DFT results

With HSE06-D3(BJ)//r2SCAN+rVV10, we obtain for HfCl4 adsorbed on a full inhibitor layer of benzotriazole (bound by benzotriazole + OH* → C6H4N3* + H2O; 4.2 per nm²), less one molecule per cell, on a-HfO2 with a surface OH coverage of 6.7 per nm² (1.19 nm² cell) (remark: not checked against measurements; it binds more strongly between the inhibitors; one patch of a glass that a learned potential made) a molecular adsorption energy (negative if bound) of -1.13 eV. Calculations on methoxo(methyl)bis(methylcyclopentadienyl)hafnium adsorbed on α-cristobalite SiO2(101) with 4.9 single silanols per nm² (1.63 nm² cell) with HSE06-D3(BJ)//r2SCAN+rVV10 (remark: not checked against measurements) yield a molecular adsorption energy (negative if bound) of -1.23 eV. Calculations on MoO2Cl2 adsorbed on a full inhibitor layer of butylsilane (bound by SiH3(nBu) → SiC4H11* + ½ H2; 5.6 per nm²) on TiN (100), bare (1.78 nm² cell) with r2SCAN+rVV10 (remark: not checked against measurements; it binds more strongly between the inhibitors) yield a molecular adsorption energy (negative if bound) of -0.30 eV. With rev-vdW-DF2//r2SCAN+rVV10, we obtain for tetrakis(dimethylamido)hafnium adsorbed on a full inhibitor layer of diethyl disulfide (bound by Et2S2 → 2 C2H5S*; 2.7 per nm²) on bare W(110) (1.48 nm² cell) (remark: not checked against measurements) a molecular adsorption energy (negative if bound) of -0.62 eV. Calculations on TaCl5 adsorbed on a full inhibitor layer of (dimethylamino)trimethylsilane (bound by SiMe3(NMe2) → SiC5H14N* + ½ H2; 1.9 per nm²), less one molecule per cell, on Ru(0001) (clean surface) (1.57 nm² cell) with optB88-vdW//r2SCAN+rVV10 (remark: not checked against measurements) yield a molecular adsorption energy (negative if bound) of -3.67 eV.